{"compound": "Zn₂C", "space_group": "Fm3̄m", "method": "mBJ", "absorption edge at α = 10 μm⁻¹ [eV]": 2.058, "R(589 nm) [%]": 32.70, "refractive index at 589 nm": 3.597, "extinction coefficient at 589 nm": 0.495, "refractive index at 193 nm": 2.295, "extinction coefficient at 193 nm": 2.656}
{"compound": "GaAlS₂Te", "space_group": "Imm2", "system": "superlattice with a 1 + 1 repeat", "method": "r2SCAN+rVV10", "absorption edge at α = 10 μm⁻¹ [eV]": 3.034, "R(589 nm) [%]": 21.62, "refractive index at 589 nm": 2.738, "extinction coefficient at 589 nm": 0.000, "refractive index at 193 nm": 2.086, "extinction coefficient at 193 nm": 2.026}